Q: What does r²SCAN give for Sc2NbZn6 (space group P6/mmm)?
A: The average atomic basin volume of scandium from Bader analysis is 11.6 Å³, the average atomic basin volume of niobium from Bader analysis is 16.9 Å³ and the average atomic basin volume of zinc from Bader analysis is 17.8 Å³.

Q: What does r²SCAN give for Sr2Pd4As3P (space group P-4m2)?
A: The average atomic basin volume of strontium from Bader analysis is 18.0 Å³, the average atomic basin volume of palladium from Bader analysis is 19.5 Å³, the average atomic basin volume of arsenic from Bader analysis is 20.8 Å³ and the average atomic basin volume of phosphorus from Bader analysis is 19.1 Å³.

Task: estimate the r²SCAN result for RbKPbF6 (space group P-31c).
Answer: average atomic basin volume of rubidium from Bader analysis 27.7 Å³, average atomic basin volume of potassium from Bader analysis 20.2 Å³, average atomic basin volume of lead from Bader analysis 13.1 Å³ and average atomic basin volume of fluorine from Bader analysis 18.7 Å³

Task: estimate the r²SCAN result for BaMg2Ag2In2 (space group R-3m).
Answer: average atomic basin volume of barium from Bader analysis 32.1 Å³, average atomic basin volume of magnesium from Bader analysis 7.5 Å³, average atomic basin volume of silver from Bader analysis 30.3 Å³ and average atomic basin volume of indium from Bader analysis 37.5 Å³

Task: estimate the r²SCAN+rVV10 result for Sr6Au2Zn (space group Fmmm).
Answer: average atomic basin volume of strontium from Bader analysis 29.8 Å³, average atomic basin volume of gold from Bader analysis 47.4 Å³ and average atomic basin volume of zinc from Bader analysis 46.7 Å³

Task: estimate the r²SCAN result for Cr5CoIr6 (space group Immm).
Answer: average atomic basin volume of chromium from Bader analysis 9.4 Å³, average atomic basin volume of cobalt from Bader analysis 10.0 Å³ and average atomic basin volume of iridium from Bader analysis 17.3 Å³

Task: estimate the r²SCAN result for Pa2BeB10 (space group Pbam).
Answer: average atomic basin volume of protactinium from Bader analysis 18.2 Å³, average atomic basin volume of beryllium from Bader analysis 1.9 Å³ and average atomic basin volume of boron from Bader analysis 8.4 Å³

Q: What does r²SCAN+rVV10 give for C4H4N2 (space group P21/c)?
A: The average atomic basin volume of carbon from Bader analysis is 9.7 Å³, the average atomic basin volume of hydrogen from Bader analysis is 6.1 Å³ and the average atomic basin volume of nitrogen from Bader analysis is 15.8 Å³.

Q: What does r²SCAN give for AgPd(CO3)2 (space group P-1)?
A: The average atomic basin volume of silver from Bader analysis is 17.8 Å³, the average atomic basin volume of palladium from Bader analysis is 12.9 Å³, the average atomic basin volume of carbon from Bader analysis is 3.2 Å³ and the average atomic basin volume of oxygen from Bader analysis is 12.6 Å³.

Q: What does r²SCAN give for Ba4Pd3 (space group R-3m)?
A: The average atomic basin volume of barium from Bader analysis is 30.4 Å³ and the average atomic basin volume of palladium from Bader analysis is 37.0 Å³.

Task: estimate the r²SCAN result for Ca3LaAu4 (space group Im-3m).
Answer: average atomic basin volume of calcium from Bader analysis 13.9 Å³, average atomic basin volume of lanthanum from Bader analysis 22.0 Å³ and average atomic basin volume of gold from Bader analysis 32.7 Å³

Task: estimate the r²SCAN result for KTl3Mo2O8 (space group P-3m1).
Answer: average atomic basin volume of potassium from Bader analysis 18.8 Å³, average atomic basin volume of thallium from Bader analysis 30.2 Å³, average atomic basin volume of molybdenum from Bader analysis 11.0 Å³ and average atomic basin volume of oxygen from Bader analysis 17.3 Å³